Relaxed structures from a DFT study of Fe on Ga's site next to Zn on Ga's site in Ga2O3 (C2/m)

They can include metastable forms and reference structures, such as a clean host or a free molecule. Learned potentials proposed many of the starting structures, and made any amorphous part.

A periodic cell (FeGa66O102Zn, charge -1, net moment 5 μB), relaxed in DD-r2SCAN (26.5% exact exchange):
170
Lattice="-3.3153 -4.5262 -11.2031 -1.3831 -12.0698 5.6015 -10.7797 6.0349 -5.6015" pbc="T T T"
Ga -13.413 1.507 -15.157
O -12.952 -4.524 -13.399
O -12.967 -1.501 -13.4
O -12.962 1.506 -13.393
Ga -10.092 -0.002 -12.85
Ga -10.09 -3.021 -12.844
O -9.095 -4.524 -12.588
O -9.106 -1.509 -12.564
Ga -13.281 -6.036 -12.245
Ga -13.293 -3.013 -12.248
Ga -13.302 0.002 -12.239
O -11.429 -6.035 -11.573
O -5.311 -4.495 -11.565
O -11.437 -2.989 -11.578
O -11.424 0.006 -11.564
O -13.454 -7.548 -10.852
O -7.31 -6.033 -10.927
O -13.456 -4.519 -10.852
O -7.373 -3.007 -10.84
O -13.469 -1.495 -10.849
Ga -11.594 -10.567 -10.163
Ga -11.582 -7.549 -10.154
Ga -5.527 -6.033 -10.166
Ga -11.584 -4.519 -10.159
Ga -5.5 -3.016 -10.168
Ga -11.589 -1.508 -10.167
Ga -11.587 1.508 -10.169
O -9.75 -7.608 -9.852
O -9.753 -4.461 -9.866
O -3.62 -6.034 -9.848
O -9.697 -1.5 -9.835
O -9.692 1.505 -9.839
Ga -8.726 -9.049 -9.569
Zn -8.706 -6.031 -9.576
Ga -8.721 -3.032 -9.558
Ga -8.704 -0.003 -9.554
O -11.936 -12.079 -9.009
O -11.984 -9.075 -9.013
O -5.834 -7.547 -9.009
O -11.975 -6.031 -9.018
O -5.831 -4.517 -9.015
O -11.979 -2.996 -9.01
O -5.833 -1.502 -9.014
O -11.936 0.004 -9.015
O -11.921 3.016 -9.019
O -8.254 -12.08 -7.782
O -8.235 -9.087 -7.809
O -8.245 -3.006 -7.793
O -8.244 0.001 -7.792
O -8.204 -6.006 -7.732
Ga -11.493 -9.059 -7.264
Ga -11.48 -6.028 -7.271
Ga -11.479 -3.016 -7.261
Ga -5.392 -1.506 -7.251
Ga -11.477 -0.003 -7.254
Ga -11.47 3.009 -7.257
Ga -5.387 -13.578 -7.25
Ga -5.388 -10.563 -7.25
Ga -5.393 -7.541 -7.244
Ga -5.407 -4.523 -7.248
O -4.399 -12.071 -6.967
O -10.494 -10.56 -6.968
O -4.406 -9.053 -6.965
O -10.525 -7.548 -6.974
O -4.416 -6.028 -6.961
O -10.496 -4.522 -6.964
O -4.411 -3.016 -6.966
O -10.489 -1.509 -6.969
O -10.482 1.5 -6.974
O -10.489 4.52 -6.974
Fe -8.587 -7.521 -6.681
Ga -8.593 -13.589 -6.628
Ga -8.593 -10.564 -6.634
Ga -8.588 -4.523 -6.646
Ga -2.518 -3.019 -6.642
Ga -8.59 -1.511 -6.644
Ga -8.591 1.505 -6.64
O -6.711 -13.571 -5.958
O -6.71 -10.57 -5.957
O -12.809 -9.059 -5.961
O -12.801 -6.03 -5.963
O -6.717 -1.501 -5.958
O -6.72 1.51 -5.958
O -6.682 -7.556 -5.921
O -6.709 -4.507 -5.937
O -2.674 -1.506 -5.252
O -8.757 -12.072 -5.239
O -8.75 -9.087 -5.227
O -8.752 -6.009 -5.197
O -2.685 -4.523 -5.241
O -8.758 -3.01 -5.244
O -8.758 -0.001 -5.244
O -8.766 3.011 -5.243
Ga -6.876 -12.067 -4.564
Ga -6.881 -9.049 -4.558
Ga -12.964 -7.545 -4.569
Ga -6.885 -3.018 -4.555
Ga -6.887 -0.004 -4.557
Ga -6.89 3.013 -4.559
Ga -6.891 -6.031 -4.548
O -4.983 -15.08 -4.238
O -4.977 -12.067 -4.236
O -4.983 -9.054 -4.224
O -11.069 -7.55 -4.242
O -4.992 -6.029 -4.222
O -11.076 -4.526 -4.236
O -4.988 -3.012 -4.243
O -11.07 -1.513 -4.242
O -4.99 0.004 -4.248
O -11.072 1.503 -4.243
Ga -3.992 -13.577 -3.954
Ga -10.083 -9.059 -3.955
Ga -10.085 -3.021 -3.958
Ga -4.003 -1.504 -3.965
Ga -10.088 -0.003 -3.956
Ga -10.102 3.02 -3.959
Ga -3.991 -10.559 -3.949
Ga -4.007 -7.539 -3.947
Ga -10.092 -6.037 -3.946
Ga -4.008 -4.52 -3.944
O -7.213 -10.563 -3.406
O -7.226 -7.546 -3.395
O -7.22 -4.519 -3.395
O -7.224 -1.508 -3.405
O -7.229 1.506 -3.408
O -3.554 -13.579 -2.188
O -3.556 -10.557 -2.182
O -9.637 -9.056 -2.189
O -3.562 -7.535 -2.181
O -9.645 -6.043 -2.185
O -3.55 -4.518 -2.185
O -9.634 -3.021 -2.197
O -3.515 -1.505 -2.225
O -3.549 1.504 -2.184
Ga -6.771 -10.56 -1.643
Ga -6.774 -7.541 -1.636
Ga -6.771 -4.519 -1.633
Ga -6.768 -1.507 -1.633
O -5.787 -12.069 -1.36
O -5.79 -9.051 -1.35
O -5.791 -6.032 -1.351
O -11.863 -4.524 -1.37
O -5.779 -3.014 -1.374
Ga -3.891 -12.069 -1.038
Ga -3.895 -9.046 -1.032
Ga -9.981 -7.549 -1.035
Ga -3.896 -6.022 -1.03
Ga -9.972 -4.529 -1.041
Ga -3.881 -2.992 -1.033
Ga -3.881 -0.02 -1.031
O -2.022 -9.05 -0.358
O -8.108 -7.554 -0.353
O -2.019 -6.044 -0.359
O -8.119 -4.552 -0.368
O -1.998 -3.048 -0.361
O -4.061 -10.56 0.365
O -4.062 -7.547 0.368
O -10.154 -6.051 0.357
O -4.058 -4.537 0.361
Ga -2.187 -10.561 1.034
Ga -2.187 -7.545 1.037
Ga -2.191 -4.525 1.038
O -6.376 -9.057 1.371
O -6.387 -6.053 1.367
Ga -5.387 -10.563 1.659
Ga -5.391 -7.547 1.659
O -2.518 -12.071 2.184
O -2.527 -9.053 2.191
O -2.517 -6.04 2.19
Ga -2.069 -12.069 3.948

A periodic cell (FeGa66O102Zn, charge +1, net moment 3 μB), relaxed in r2SCAN:
170
Lattice="-3.3555 -4.5596 -11.2827 -1.3864 -12.1589 5.6413 -10.8701 6.0794 -5.6413" pbc="T T T"
Ga -13.524 1.521 -15.266
O -13.077 -4.549 -13.485
O -13.07 -1.521 -13.486
O -13.065 1.521 -13.491
Ga -10.175 0 -12.957
Ga -10.177 -3.036 -12.941
O -9.179 -1.514 -12.657
O -9.194 -4.559 -12.637
Ga -13.418 -6.067 -12.325
Ga -13.409 -3.035 -12.324
Ga -13.401 0.001 -12.336
O -11.535 -6.055 -11.635
O -5.393 -4.56 -11.641
O -11.511 -3.038 -11.633
O -11.505 0.007 -11.648
O -13.588 -7.588 -10.918
O -7.447 -6.084 -10.924
O -13.58 -4.548 -10.919
O -7.444 -3.039 -10.927
O -13.565 -1.514 -10.923
Ga -5.555 -6.084 -10.256
Ga -11.678 -10.64 -10.225
Ga -11.709 -7.591 -10.231
Ga -11.684 -4.56 -10.23
Ga -5.567 -3.052 -10.232
Ga -11.673 -1.524 -10.238
Ga -11.679 1.516 -10.243
O -9.853 -7.553 -9.896
O -3.652 -6.077 -9.902
O -9.762 -4.57 -9.85
O -9.76 -1.528 -9.902
O -9.754 1.526 -9.932
Zn -8.795 -9.111 -9.708
Ga -8.803 -6.12 -9.663
Ga -8.766 -3.046 -9.613
Ga -8.786 -0.002 -9.606
O -12.072 -12.166 -9.071
O -12.062 -9.108 -9.062
O -5.939 -7.6 -9.094
O -12.068 -6.07 -9.054
O -5.943 -4.577 -9.072
O -12.028 -3.042 -9.073
O -5.925 -1.53 -9.07
O -12.009 -0.003 -9.086
O -12.018 3.036 -9.09
O -8.303 -12.146 -7.846
O -8.369 -6.211 -7.792
O -8.301 -3.059 -7.834
O -8.305 0.001 -7.841
O -8.381 -8.945 -7.74
Ga -5.445 -13.675 -7.304
Ga -5.446 -10.632 -7.315
Ga -11.562 -9.128 -7.315
Ga -5.431 -7.596 -7.347
Ga -11.574 -6.064 -7.301
Ga -5.447 -4.563 -7.307
Ga -11.566 -3.039 -7.301
Ga -5.452 -1.525 -7.296
Ga -11.556 -0.006 -7.308
Ga -11.557 3.043 -7.313
O -4.464 -12.149 -7.007
O -10.55 -10.629 -7.02
O -4.466 -9.109 -7.003
O -10.508 -7.594 -6.984
O -4.46 -6.084 -7.01
O -10.555 -4.567 -7.014
O -4.461 -3.047 -7.013
O -10.561 -1.529 -7.017
O -10.567 1.519 -7.029
O -10.566 4.567 -7.031
Ga -8.658 -13.694 -6.702
Ga -8.677 -10.689 -6.652
Fe -8.67 -7.609 -6.669
Ga -2.541 -3.039 -6.699
Ga -8.661 -1.512 -6.683
Ga -8.666 1.523 -6.679
Ga -8.678 -4.525 -6.644
O -6.852 -7.589 -6.065
O -6.784 -13.668 -5.997
O -6.811 -10.586 -6.018
O -12.889 -9.106 -6.016
O -12.899 -6.092 -6.007
O -6.806 -4.6 -6.009
O -6.788 -1.531 -5.989
O -6.784 1.518 -5.995
O -8.832 -12.143 -5.273
O -8.848 -9.027 -5.304
O -8.847 -6.154 -5.312
O -2.695 -4.558 -5.299
O -8.838 -3.055 -5.265
O -2.712 -1.526 -5.286
O -8.838 -0.003 -5.277
O -8.838 3.037 -5.286
Ga -6.952 -12.177 -4.578
Ga -6.931 -9.13 -4.571
Ga -13.092 -7.597 -4.596
Ga -6.936 -6.061 -4.569
Ga -6.952 -3.025 -4.569
Ga -6.952 0.005 -4.581
Ga -6.943 3.042 -4.589
O -5.047 -15.201 -4.264
O -5.051 -12.148 -4.27
O -5.037 -9.11 -4.284
O -11.176 -7.592 -4.29
O -5.037 -6.089 -4.298
O -11.153 -4.561 -4.282
O -5.047 -3.049 -4.28
O -11.171 -1.515 -4.259
O -5.04 -0.007 -4.266
O -11.177 1.526 -4.266
Ga -4.059 -13.676 -3.981
Ga -4.044 -10.635 -3.978
Ga -10.199 -9.101 -3.96
Ga -4.029 -7.597 -3.978
Ga -10.192 -6.085 -3.965
Ga -4.039 -4.564 -4.006
Ga -10.184 -3.031 -3.961
Ga -4.052 -1.528 -3.981
Ga -10.181 0.008 -3.978
Ga -10.172 3.04 -3.982
O -7.281 -7.597 -3.454
O -7.32 -10.635 -3.444
O -7.317 -4.562 -3.433
O -7.305 -1.514 -3.422
O -7.299 1.523 -3.428
O -3.548 -4.569 -2.253
O -3.595 -13.674 -2.207
O -3.586 -10.635 -2.207
O -9.692 -9.115 -2.209
O -3.574 -7.598 -2.208
O -9.692 -6.078 -2.211
O -9.71 -3.032 -2.195
O -3.579 -1.53 -2.209
O -3.568 1.51 -2.21
Ga -6.842 -10.638 -1.66
Ga -6.829 -7.596 -1.659
Ga -6.837 -4.558 -1.646
Ga -6.833 -1.519 -1.647
O -5.851 -12.158 -1.383
O -5.842 -9.121 -1.391
O -5.837 -6.077 -1.394
O -11.965 -4.556 -1.377
O -5.838 -3.041 -1.382
Ga -3.937 -12.156 -1.053
Ga -3.916 -6.066 -1.056
Ga -3.913 -3.067 -1.066
Ga -3.926 -0.011 -1.053
Ga -3.929 -9.114 -1.046
Ga -10.049 -7.596 -1.037
Ga -10.055 -4.557 -1.04
O -2.031 -9.134 -0.361
O -8.171 -7.61 -0.365
O -2.013 -6.106 -0.365
O -8.179 -4.556 -0.354
O -2.015 -3.017 -0.373
O -4.033 -4.56 0.27
O -4.091 -10.65 0.353
O -4.091 -7.609 0.352
O -10.218 -6.076 0.358
Ga -2.207 -10.634 1.047
Ga -2.211 -7.593 1.043
Ga -2.216 -4.561 1.016
O -6.419 -9.128 1.38
O -6.465 -6.127 1.402
Ga -5.429 -10.647 1.658
Ga -5.435 -7.592 1.653
O -2.551 -12.155 2.202
O -2.55 -9.118 2.204
O -2.584 -6.065 2.205
Ga -2.087 -12.157 3.978

A periodic cell (FeGa66O102Zn, net moment 4 μB), relaxed in r2SCAN:
170
Lattice="-3.3555 -4.5596 -11.2827 -1.3864 -12.1589 5.6413 -10.8701 6.0794 -5.6413" pbc="T T T"
Ga -13.537 1.52 -15.258
O -13.062 -4.555 -13.486
O -13.068 -1.513 -13.49
O -13.07 1.519 -13.484
Ga -10.181 -3.042 -12.939
Ga -10.18 -0.005 -12.946
O -9.186 -4.559 -12.659
O -9.186 -1.521 -12.655
Ga -13.404 -6.075 -12.322
Ga -13.403 -3.034 -12.329
Ga -13.41 0.002 -12.325
O -11.53 -6.079 -11.637
O -5.373 -4.537 -11.637
O -11.525 -3.022 -11.645
O -11.513 0.008 -11.641
O -7.389 -6.086 -10.992
O -13.582 -7.602 -10.919
O -13.57 -4.554 -10.923
O -7.447 -3.034 -10.915
O -13.573 -1.508 -10.925
Ga -11.694 -10.645 -10.231
Ga -11.695 -7.611 -10.223
Ga -5.576 -6.081 -10.246
Ga -11.676 -4.559 -10.222
Ga -5.568 -3.045 -10.231
Ga -11.677 -1.523 -10.233
Ga -11.68 1.519 -10.239
O -9.845 -7.676 -9.908
O -3.662 -6.078 -9.907
O -9.821 -4.525 -9.88
O -9.768 -1.518 -9.895
O -9.755 1.53 -9.924
Zn -8.799 -6.111 -9.669
Ga -8.803 -9.122 -9.647
Ga -8.792 -3.064 -9.61
Ga -8.778 -0.001 -9.62
O -12.044 -12.168 -9.074
O -12.085 -9.14 -9.063
O -5.917 -7.601 -9.078
O -12.073 -6.086 -9.068
O -5.932 -4.568 -9.067
O -12.073 -3.028 -9.069
O -5.917 -1.515 -9.076
O -12.025 0.003 -9.079
O -12.023 3.037 -9.084
O -8.305 -12.181 -7.854
O -8.314 -9.129 -7.858
O -8.315 -3.072 -7.826
O -8.304 -0.005 -7.848
O -8.368 -6.231 -7.722
Ga -5.444 -13.675 -7.302
Ga -5.436 -10.636 -7.307
Ga -11.578 -9.135 -7.31
Ga -5.435 -7.596 -7.315
Ga -11.577 -6.08 -7.313
Ga -5.448 -4.556 -7.299
Ga -11.57 -3.044 -7.309
Ga -5.449 -1.517 -7.302
Ga -11.565 -0.007 -7.303
Ga -11.563 3.032 -7.309
O -4.45 -12.155 -7.01
O -10.565 -10.641 -7.023
O -4.451 -9.114 -7.007
O -10.567 -7.606 -7.001
O -4.457 -6.076 -7.006
O -10.574 -4.571 -7.007
O -4.458 -3.037 -7.014
O -10.571 -1.528 -7.014
O -10.566 1.511 -7.027
O -10.577 4.557 -7.025
Ga -8.665 -13.699 -6.683
Ga -8.657 -10.669 -6.718
Fe -8.673 -7.607 -6.679
Ga -2.544 -3.039 -6.69
Ga -8.662 -1.524 -6.69
Ga -8.663 1.517 -6.691
Ga -8.689 -4.546 -6.615
O -6.779 -13.669 -5.996
O -6.787 -10.619 -6.006
O -12.903 -9.117 -6.003
O -6.787 -7.6 -6.003
O -12.904 -6.083 -6.003
O -6.791 -4.577 -5.996
O -6.782 -1.526 -5.994
O -6.783 1.521 -6.003
O -8.83 -12.14 -5.289
O -8.84 -9.036 -5.33
O -2.704 -4.556 -5.28
O -8.836 -3.036 -5.261
O -2.706 -1.52 -5.291
O -8.832 -0.003 -5.283
O -8.839 3.037 -5.286
O -8.835 -6.047 -5.225
Ga -6.946 -12.159 -4.595
Ga -6.919 -9.113 -4.594
Ga -13.081 -7.596 -4.595
Ga -6.945 -6.064 -4.564
Ga -6.944 -3.029 -4.571
Ga -6.949 0 -4.586
Ga -6.947 3.035 -4.592
O -5.044 -15.196 -4.256
O -5.038 -12.149 -4.264
O -5.023 -9.115 -4.267
O -11.168 -7.587 -4.276
O -5.035 -6.079 -4.264
O -11.17 -4.548 -4.263
O -5.036 -3.043 -4.277
O -11.164 -1.513 -4.263
O -5.038 -0.003 -4.279
O -11.163 1.52 -4.264
Ga -4.049 -13.676 -3.977
Ga -4.029 -10.638 -3.977
Ga -10.178 -9.099 -3.981
Ga -4.03 -7.593 -3.975
Ga -10.192 -6.067 -3.951
Ga -4.04 -4.557 -3.975
Ga -10.179 -3.031 -3.961
Ga -4.045 -1.521 -3.99
Ga -10.167 0.004 -3.977
Ga -10.178 3.045 -3.982
O -7.314 -10.622 -3.45
O -7.288 -7.601 -3.436
O -7.288 -4.548 -3.418
O -7.295 -1.514 -3.421
O -7.298 1.52 -3.432
O -3.585 -13.677 -2.204
O -3.578 -10.636 -2.201
O -9.697 -9.116 -2.215
O -3.577 -7.593 -2.201
O -9.709 -6.082 -2.191
O -3.572 -4.555 -2.205
O -9.703 -3.038 -2.195
O -3.544 -1.521 -2.237
O -3.571 1.507 -2.201
Ga -6.837 -10.633 -1.67
Ga -6.83 -7.596 -1.656
Ga -6.829 -4.551 -1.639
Ga -6.827 -1.517 -1.64
O -5.844 -12.152 -1.386
O -5.838 -9.118 -1.38
O -5.839 -6.077 -1.369
O -11.963 -4.555 -1.377
O -5.829 -3.036 -1.378
Ga -3.93 -12.157 -1.049
Ga -3.926 -9.116 -1.046
Ga -10.059 -7.602 -1.037
Ga -3.925 -6.071 -1.045
Ga -10.058 -4.56 -1.036
Ga -3.913 -3.022 -1.046
Ga -3.917 -0.024 -1.039
O -2.034 -9.123 -0.359
O -8.169 -7.606 -0.356
O -2.032 -6.088 -0.36
O -8.183 -4.582 -0.358
O -2.014 -3.068 -0.362
O -4.093 -10.642 0.36
O -4.091 -7.605 0.356
O -10.232 -6.09 0.365
O -4.089 -4.57 0.356
Ga -2.208 -10.634 1.046
Ga -2.203 -7.597 1.046
Ga -2.203 -4.559 1.041
O -6.422 -9.132 1.374
O -6.428 -6.102 1.385
Ga -5.428 -10.649 1.669
Ga -5.428 -7.614 1.656
O -2.547 -12.155 2.203
O -2.556 -9.115 2.207
O -2.555 -6.077 2.206
Ga -2.085 -12.156 3.979

A periodic cell (FeGa66O102Zn, charge -1, net moment 5 μB), relaxed in r2SCAN:
170
Lattice="-3.3555 -4.5596 -11.2827 -1.3864 -12.1589 5.6413 -10.8701 6.0794 -5.6413" pbc="T T T"
Ga -13.535 1.518 -15.262
O -13.059 -4.558 -13.493
O -13.074 -1.513 -13.494
O -13.07 1.518 -13.487
Ga -10.184 -3.043 -12.938
Ga -10.186 -0.002 -12.944
O -9.182 -4.557 -12.678
O -9.194 -1.52 -12.654
Ga -13.399 -6.081 -12.332
Ga -13.411 -3.036 -12.335
Ga -13.42 0.002 -12.327
O -11.53 -6.079 -11.651
O -11.539 -3.013 -11.657
O -5.367 -4.53 -11.644
O -11.526 0.005 -11.644
O -7.385 -6.078 -11.002
O -13.572 -7.604 -10.931
O -13.575 -4.553 -10.931
O -7.445 -3.031 -10.918
O -13.587 -1.507 -10.928
Ga -11.697 -10.646 -10.235
Ga -11.683 -7.606 -10.226
Ga -5.582 -6.078 -10.238
Ga -11.686 -4.552 -10.23
Ga -5.555 -3.038 -10.238
Ga -11.692 -1.518 -10.238
Ga -11.689 1.519 -10.239
O -9.835 -7.661 -9.917
O -3.66 -6.078 -9.915
O -9.839 -4.498 -9.932
O -9.785 -1.511 -9.901
O -9.78 1.517 -9.906
Ga -8.808 -9.117 -9.639
Zn -8.787 -6.074 -9.648
Ga -8.803 -3.056 -9.622
Ga -8.784 -0.003 -9.619
O -12.049 -12.169 -9.074
O -12.095 -9.142 -9.078
O -5.901 -7.602 -9.072
O -12.086 -6.076 -9.083
O -5.898 -4.552 -9.079
O -12.092 -3.019 -9.074
O -5.899 -1.514 -9.078
O -12.049 0.004 -9.078
O -12.034 3.039 -9.083
O -8.301 -9.154 -7.868
O -8.32 -12.168 -7.835
O -8.278 -6.049 -7.794
O -8.312 -3.03 -7.846
O -8.309 0.001 -7.847
Ga -5.439 -13.679 -7.303
Ga -5.438 -10.642 -7.303
Ga -11.591 -9.125 -7.318
Ga -5.443 -7.597 -7.296
Ga -11.579 -6.074 -7.325
Ga -5.456 -4.556 -7.303
Ga -11.577 -3.038 -7.315
Ga -5.443 -1.517 -7.304
Ga -11.575 -0.003 -7.307
Ga -11.567 3.032 -7.31
O -4.442 -12.161 -7.019
O -10.584 -10.637 -7.02
O -4.448 -9.121 -7.017
O -10.612 -7.603 -7.027
O -4.457 -6.072 -7.014
O -10.587 -4.556 -7.017
O -4.453 -3.037 -7.018
O -10.579 -1.521 -7.02
O -10.573 1.511 -7.024
O -10.579 4.554 -7.025
Fe -8.659 -7.574 -6.758
Ga -8.668 -13.688 -6.675
Ga -8.669 -10.64 -6.677
Ga -8.666 -4.556 -6.686
Ga -2.545 -3.04 -6.689
Ga -8.665 -1.522 -6.692
Ga -8.666 1.517 -6.688
O -6.771 -13.672 -5.998
O -6.769 -10.648 -5.998
O -12.914 -9.125 -6
O -6.741 -7.61 -5.962
O -12.907 -6.075 -6.002
O -6.768 -4.541 -5.98
O -6.776 -1.513 -5.998
O -6.778 1.521 -5.998
O -8.832 -12.163 -5.277
O -8.823 -9.16 -5.266
O -2.712 -4.556 -5.281
O -8.833 -3.031 -5.282
O -2.702 -1.517 -5.291
O -8.833 -0.001 -5.284
O -8.84 3.033 -5.282
O -8.825 -6.044 -5.239
Ga -6.935 -12.156 -4.594
Ga -6.945 -9.114 -4.593
Ga -13.068 -7.6 -4.6
Ga -6.952 -6.078 -4.584
Ga -6.942 -3.04 -4.586
Ga -6.945 -0.003 -4.588
Ga -6.948 3.035 -4.59
O -5.027 -15.191 -4.265
O -5.021 -12.157 -4.264
O -5.029 -9.121 -4.252
O -11.159 -7.605 -4.272
O -5.037 -6.074 -4.25
O -11.167 -4.56 -4.264
O -5.031 -3.034 -4.271
O -11.161 -1.523 -4.27
O -5.034 0.003 -4.275
O -11.162 1.514 -4.27
Ga -4.028 -13.678 -3.979
Ga -4.029 -10.636 -3.975
Ga -10.163 -9.126 -3.984
Ga -4.044 -7.595 -3.973
Ga -10.172 -6.081 -3.975
Ga -4.044 -4.554 -3.97
Ga -10.169 -3.044 -3.982
Ga -4.038 -1.516 -3.99
Ga -10.17 -0.003 -3.981
Ga -10.184 3.042 -3.984
O -7.28 -10.641 -3.43
O -7.298 -7.601 -3.421
O -7.287 -4.552 -3.422
O -7.292 -1.519 -3.429
O -7.298 1.518 -3.433
O -3.574 -13.679 -2.203
O -3.578 -10.635 -2.197
O -9.706 -9.123 -2.205
O -3.584 -7.591 -2.196
O -9.713 -6.088 -2.201
O -3.572 -4.551 -2.2
O -9.701 -3.043 -2.211
O -3.537 -1.516 -2.239
O -3.57 1.516 -2.198
Ga -6.824 -10.638 -1.657
Ga -6.829 -7.596 -1.652
Ga -6.825 -4.552 -1.649
Ga -6.823 -1.518 -1.647
O -5.833 -12.158 -1.372
O -5.837 -9.117 -1.361
O -5.837 -6.076 -1.363
O -11.957 -4.557 -1.381
O -5.825 -3.036 -1.384
Ga -3.922 -12.158 -1.046
Ga -3.927 -9.113 -1.041
Ga -10.059 -7.605 -1.045
Ga -3.927 -6.067 -1.039
Ga -10.051 -4.563 -1.05
Ga -3.912 -3.015 -1.042
Ga -3.913 -0.019 -1.038
O -2.038 -9.117 -0.358
O -8.17 -7.61 -0.354
O -2.035 -6.088 -0.359
O -8.18 -4.584 -0.368
O -2.013 -3.069 -0.36
O -4.093 -10.638 0.365
O -4.094 -7.602 0.368
O -10.232 -6.095 0.357
O -4.089 -4.568 0.36
Ga -2.201 -10.639 1.044
Ga -2.202 -7.6 1.046
Ga -2.207 -4.558 1.048
O -6.423 -9.124 1.383
O -6.435 -6.099 1.378
Ga -5.427 -10.641 1.673
Ga -5.43 -7.603 1.675
O -2.544 -12.16 2.2
O -2.553 -9.12 2.207
O -2.543 -6.084 2.206
Ga -2.08 -12.158 3.974
